Within PBEsol, ferroelectric orthorhombic ZrO2 ((100) in-plane biaxial strain of +2%) is found to have a static dielectric constant of 28.8. Experimentally, unstrained ZrO2 (phase not stated) has a static permittivity of 25 (approximate value).
Within PBE, Ruddlesden-Popper Ba2ZrO4 (space group I4/mmm, No. 139) (remark: doubtful) is found to have a static dielectric constant of 40.4.